Crystal; Case; Theory; Remark; Interatomic distance between bonded C and H atoms [Å]; Bond length d(C-C) [Å]
α-cristobalite SiO2(101) surface with 4.9 single silanol groups per nm²; "C atom (in C12H31AlN3; bonded to 3 H and C; 1.8 Å above the adsorbate-free surface's top heavy atom; one of 3 alike) of reacted Al(NEt2)3 (turned into C12H31AlN3 (with H from the slab, on O)), 0.61 nm⁻² coverage"; r²SCAN+rVV10; other products may be lower; 1.09; 1.52